Simulation summary

Compound  Space group  System  Functional  Remark  Result
loss of a C atom from COH* to the Ni(111) surface, leaving OH* + C*  -  -  optB88-vdW//rev-vdW-DF2  not checked against measurements  surface reaction energy ΔE, each adsorbate in its own cell 0.36 eV
polar Pca2₁ phase of HfO2 with 6.25 cat.% Gd and F on 3.12% of anion sites  -  stress-free, one quasi-random Hf30Gd2O62F2 cell  hybrid DFT (HSE06)  not checked against measurements; 4f levels left out  theoretical E_g (counting any defect levels) 6.09 eV
interstitial hydrogen in low-density amorphous InGaZnO4 (5.53 g/cm³)  -  mean over 3 sites with 2 In around the site  hybrid DFT (HSE06)  a learned potential made the glass; not checked against measurements; in r2SCAN it would probably ionise first at some sites; a larger cell would probably lower r2SCAN's barrier at some sites  smallest single-jump barrier for metal-bonded H to form a hydroxyl group, charge state -1 1.05 eV
polar orthorhombic (Pca21) Hf0.5Zr0.5O2 with Sc on 6.25% of the cation sites and compensating vacancies on 1.56% of the O sites  -  stress-free, one quasi-random Hf15Zr15Sc2O63 cell  DFT (LDA)  not checked against measurements  theoretical E_g (counting any defect levels) 3.45 eV
wurtzite ZnO  -  Se_O defect, charge +1, spin 1/2, about C1 symmetry, nucleus: O with 4 Zn at 1.92 to 2.00 Å, 3.25 Å from the atom with the most spin  r2SCAN on HSE06 geometries  -  oxygen-17 quadrupole coupling constant (QCC) -1.23 MHz; spin-up minus spin-down electron count in the atom's Voronoi cell 0.036 electrons
c-BN  -  nitrogen monovacancy (V_N), charge +1, no free-carrier scattering, 1e20 defects/cm³, 300 K, relaxation-time approximation  HSE06 (partly with r2SCAN force constants) + T-matrix and Boltzmann transport  the same calculation in r2SCAN missed its lab check on dopants that give free carriers; the defect's scattering is probably a little low; from a small supercell, whose images affect the defect strongly; a lower structure may have been missed; this charge state may not be the stable one  frequency at which the cumulative κ_L reaches 50% of its total 6.3 THz; MFP at the 50% point of the phonon thermal conductivity accumulation function 630 nm
amorphous gallium-zinc oxide (5:1 Ga:Zn)  -  Ga atom (bonded to 4 O; 3.60 Å from the defect) at an O vacancy (charge +2; the missing O was bonded to 2 Ga and 1 Zn; nearest metals Ga at 2.0 Å, Zn at 2.4 Å, Ga at 2.9 Å, Ga at 3.0 Å and Ga at 3.1 Å)  DFT (r2SCAN)  not checked against measurements; a learned potential made the glass; includes a lasting rearrangement of the glass; without the cell's charged background, about 0.2 eV higher per unit of positive charge; with the core hole its sign may differ  ΔE_B(Ga 1s, initial state) with respect to the pristine-film Ga average 0.37 eV; defect-induced initial-state shift in the Ga 1s binding energy of the same atom 0.38 eV
an isolated pair of neutral Cu and Sb atoms  -  lowest electronic state found, spin-unrestricted  scalar-relativistic r2SCAN  -  number of spin-up minus spin-down electrons with the atoms 1.4 Å apart 2; number of spin-up minus spin-down electrons with the atoms 1.5 Å apart 2; number of spin-up minus spin-down electrons with the atoms 1.6 Å apart 2; number of spin-up minus spin-down electrons with the atoms 1.8 Å apart 2; number of spin-up minus spin-down electrons with the atoms 2 Å apart 2; number of spin-up minus spin-down electrons with the atoms 2.2 Å apart 2
amorphous In-Zn oxide (In:Zn = 1:1)  -  O atom (bonded to 3 In at 2.01 to 2.12 Å), defect-free, quenched sample 4  HSE06 on r2SCAN geometries  such values missed their lab check; a learned potential made the glass  nuclear quadrupole coupling constant C_Q of ¹⁷O 4.92 MHz
Ti6O  P-31m  r2SCAN structure  DFT (r2SCAN)  -  Fermi velocity averaged over the Fermi surface 2.65 ×10⁵ m/s
intermediate of the gas-phase ligand exchange Ta((CH3)3CN)(N(CH3)2)3 + AlH3 → TaH((CH3)3CN)(N(CH3)2)2 + AlH2(N(CH3)2)  -  singlet, with both the old and the new bonds  ωB97M-V//ωB97X-D3(BJ)  not checked against measurements  enthalpy change from the free reactants at 298 K -154.0 kJ mol⁻¹
hydrogen-terminated Si(001) 2×1 surface  -  band of the Si-H stretch of SiH bonded to two Si (one mode per cell) at the reacting site after the step H* + H* → H2(g) (with both atoms from the first of two neighbouring top atoms that aren't dimerised (SiH-H and SiH-H); each site atom also has an outer H), 2.4 nm² cell  rev-vdW-DF2  not checked against measurements; the product may have lower forms  IR intensity per cell from the dynamic dipole normal to the surface 14 km/mol
a free-standing (100) film of 8 cation layers cut from rock salt (Fm-3m) MgO  -  2×2 cell, with 1 × (3 O replaced by 2 N) on each face per 35 Å² cell  r2SCAN+rVV10  not checked against measurements  σ_surf along the 5.92 Å cell vector (tension-positive convention) 0.46 N/m; surface stress component perpendicular to the 5.92 Å axis (positive in tension) 0.46 N/m; magnitude of the surface shear stress along the 5.92 Å cell edge 0.00 N/m
gaseous RhCp(C2H4)2  -  name: (cyclopentadienyl)bis(ethylene)rhodium  ωB97M-V//ωB97X-D3(BJ)  -  energy of the optimised cation relative to the vertically ionised molecule -0.60 eV
surface reaction CNH2_ads → NH2_ads + C_ads on Si-terminated MoSi2(112) in the tetragonal phase  -  -  harmonic transition-state theory on optB88-vdW//rev-vdW-DF2  the same calculation in rev-vdW-DF2 missed its lab check on barriers  log10 of the rate constant of the forward reaction in s⁻¹ at 200 °C 1.8; log10 of the rate constant of the forward reaction in s⁻¹ at 300 °C 3.6; log10 of the rate constant of the forward reaction in s⁻¹ at 400 °C 5.0
α-quartz SiO2(0001) slab terminated with 9.7 fluorine atoms per nm²  -  etch step (*O)2SiF2 + HCl(g) → (*O)SiClF2 + *OH (HCl breaking the Si-O back bond), 1.44 nm² cell  transition-state theory on HSE06-D3(BJ)//r2SCAN+rVV10 with a CCSD(T) cluster correction  r2SCAN+rVV10 missed its lab check on barriers  log10 of the forward rate per vacant site (s⁻¹) from the gas at a reactant partial pressure of 1 Torr and 25 °C -24.3; log10 of the forward rate per vacant site (s⁻¹) from the gas at a reactant partial pressure of 1 Torr and 250 °C -12.9; log10 of the forward rate per vacant site (s⁻¹) from the gas at a reactant partial pressure of 1 Torr and 600 °C -6.8; log10 of the rate constant in s⁻¹ for reaction from the adsorbed state at 25 °C -18.1; log10 of the rate constant in s⁻¹ for reaction from the adsorbed state at 250 °C -5.7